crystal & case & method & remark & ⟨E⟩ of the Sb p level in the conduction band w.r.t. the valence band top [eV] & bottom of the Sb p level in the conduction band (above the valence band edge) [eV] & top of the antimony p level in the conduction band, referenced to the valence band top [eV] & Sb p level filling (conduction band) [%] & share on Sb of the Sb p level in the conduction band [%] \\
\hline
Zn2SnO4 (P4122) with 12.5% of the Zn sites occupied by Sb (3.1×10²¹ cm⁻³) & periodic array of neutral dopants, site beside 4 O, at the undoped r2SCAN lattice, site symmetry 2, no spin-orbit coupling & TASK on r²SCAN geometries & not checked against measurements & 5.76 & 4.79 & 6.74 & 0.0 & 38 \\